{"formula": "bare Ru(0001)", "case": "reaction [C4H10O3P]H* + Hf(NMe2)4 → [C4H10O3P]Hf(NMe2)3* + HNMe2 (Hf(NMe2)4 = tetrakis(dimethylamido)hafnium) at a full inhibitor layer of butylphosphonic acid (bound by BuPO3H2 → PC4H10O3* + ½ H2; 5.7 per nm²), 1.57 nm² cell, gas at 10 Pa", "xc": "transition-state theory on r²SCAN+rVV10", "remark": "not checked against measurements; a lower path may exist; from a constrained structure, not a true saddle; the final products' energy is unknown; the reference layer relaxed to a lower form; with estimated vibrations", "log10 of the net rate per site in s⁻¹ at 150 °C, for this reaction in the absence of competing ones": -64.2, "log10 of the net rate per site in s⁻¹ at 250 °C, for this reaction in the absence of competing ones": -53.2, "log10 of the net rate per site in s⁻¹ at 350 °C, for this reaction in the absence of competing ones": -45.7}
{"formula": "the reaction RhCl(PF3)2* + AlH2* → Rh(PF3)2* + AlH2Cl* on Rh(111)", "xc": "r²SCAN+rVV10//rev-vdW-DF2", "remark": "the same calculation in rev-vdW-DF2 missed its lab check; a bond is so stretched that an adsorbate may be little more than its pieces; the slab's lower magnetic state isn't used", "barrier height from the separately adsorbed reactants [eV]": 0.35}
{"formula": "transition state of the gas-phase protolysis WH2Cp2 + CH3OH → WH(CH3O)Cp2 + H2", "case": "reaction path with spin multiplicity 1", "xc": "ωB97X-D3(BJ)", "distance between the W and H atoms of the bond being broken [Å]": 2.39, "Mayer bond order for the W-H bond being cleaved": 0.38, "distance between the H and O atoms of the bond being broken [Å]": 1.22, "Mayer bond order for the H-O bond being cleaved": 0.38, "interatomic distance R(W-O) of the incipient bond [Å]": 2.58, "W–O Mayer bond order (forming bond)": 0.32}
{"formula": "zinc-blende Si0.5Ge0.5", "sg": "F-43m", "case": "B_Ge-H_i associate, ordered alloy, lowest-energy configuration for each charge state", "xc": "DFT-r2SCAN", "remark": "not checked against measurements", "minimum principal component of the elastic dipole tensor for q = 0 (positive = expansive) [eV]": -7.3, "middle principal value of the elastic dipole tensor Pij at q = 0 (positive = expands the crystal) [eV]": -7.3, "largest eigenvalue of the defect force-dipole tensor at charge 0 (positive when the defect expands the lattice) [eV]": -1.0}
{"formula": "Sn replacing Cu at the (101)[010] STGB in θ-CuAl2", "case": "1 solute atom per 0.92 nm²", "xc": "DFT-PBEsol", "remark": "not checked against measurements; a lower structure of the clean boundary exists", "Rice-Wang embrittlement energy per solute atom, signed negative for embrittlers and positive for cohesion enhancers, solute at its lowest-energy site on either fracture surface [eV]": -1.78}
{"formula": "fluorinated monoclinic ZrO2(001) with 7.5 bridging F/nm², after adsorption of 1.9 HF/nm²", "case": "lateral cell area of 1.07 nm²", "xc": "r²SCAN+rVV10", "mean QTAIM (Bader) atomic charge in the starting surface, surface Zr subsequently bonded to 1 added F [e]": 2.69, "mean Bader charge of surface Zr bonded to 1 added F, after modification [e]": 2.79, "⟨d⟩ before modification (intact back bonds to F and O, surface Zr receiving 1 added F) [Å]": 2.087, "average length of intact back bonds to F and O after modification, for surface Zr bonded to 1 added F [Å]": 2.166}
{"formula": "gas-phase ion-pair formation e⁻ + AlMe(NH2)2 → AlMe(NH2)⁺ + NH2⁻ + e⁻", "xc": "r²SCAN-D4//ωB97X-D3(BJ)", "remark": "not checked against measurements", "thermochemical threshold at 0 K [eV]": 10.34}
{"formula": "monoclinic HfO2", "sg": "P21/c", "case": "Cu on Hf's site, charge 0, spin 1/2, about C1 symmetry, nucleus: Hf with 7 O at 2.04 to 2.25 Å, 3.49 Å from the atom with the most spin", "xc": "r²SCAN on HSE06 geometries", "remark": "a lower, rearranged state exists", "integrated spin magnetization in the atom's Voronoi volume [electrons]": -0.001}
{"formula": "gas-phase protolysis MoOCl4 + HN(CH3)2 → MoO(N(CH3)2)Cl3 + HCl", "xc": "ωB97M-V//ωB97X-D3(BJ)", "remark": "this method missed its lab check on transition metals' reaction enthalpies", "enthalpy of reaction at 298 K [kJ/mol]": -49.3, "ΔrG(100 °C, 1 bar) [kJ/mol]": -45.2, "ΔrG(200 °C, 1 bar) [kJ/mol]": -43.7, "ΔrG(300 °C, 1 bar) [kJ/mol]": -42.3, "ΔrG(400 °C, 1 bar) [kJ/mol]": -40.9}
{"formula": "Heusler Ru2NbAl", "case": "single-crystalline, (001) top surface, I ∥ [110], specularity parameter p = 0 at all surfaces", "xc": "r²SCAN + a Boltzmann size-effect model", "remark": "not checked against measurements; its bulk resistivity comes from a calculation that missed its lab check; it has a gap in HSE06, so may be no metal", "295 K resistivity of a 5 nm-thick film [μΩ cm]": 154, "295 K resistivity of a 10 nm-thick film [μΩ cm]": 109, "295 K resistivity of a 20 nm-thick film [μΩ cm]": 81.9}
{"formula": "amorphous TiO2 with 4.1 OH per nm²", "case": "reaction [C4H9S]* + MoO2Cl2 → Cl* + [C4H9S]MoO2Cl at a full inhibitor layer of butanethiol (bound by BuSH + OH* → C4H9S* + H2O; 2.7 per nm²), 1.46 nm² cell, gas at 10 Pa", "xc": "transition-state theory on optB88-vdW//r²SCAN+rVV10", "remark": "not checked against measurements; in the adsorbed product the ligand only bridges to the surface; no saddle was found; one patch of a glass that a learned potential made; the products lie above the transition state; with estimated vibrations", "log10 of the net rate per site in s⁻¹ at 250 °C, for this reaction in the absence of competing ones": 3.0, "log10 of the net rate per site in s⁻¹ at 400 °C, for this reaction in the absence of competing ones": 3.5, "log10 of the net rate per site in s⁻¹ at 550 °C, for this reaction in the absence of competing ones": 3.7}
{"formula": "the reaction Ir(C2H4)2Cp(g) + AlI3(g) + 1/2 H2(g) → IrAl(s) + CpH(g) + 2 C2H4(g) + 3/2 I2(g)", "xc": "optB88-vdW//rev-vdW-DF2", "remark": "this method missed its lab check, putting depositions too far uphill", "electronic energy change of the reaction, ΔE [eV]": 0.84, "thermodynamic driving force as ΔG of reaction at 200 °C, each gas at 1 bar [eV]": -0.60, "thermodynamic driving force as ΔG of reaction at 300 °C, each gas at 1 bar [eV]": -0.89, "thermodynamic driving force as ΔG of reaction at 400 °C, each gas at 1 bar [eV]": -1.17}